First-principles data

compound & space group & theory & theoretical E$_g$ [eV] \\
\hline
LuAlTa$_2$O$_8$ & Cmmm & r2SCAN meta-GGA & 2.9 \\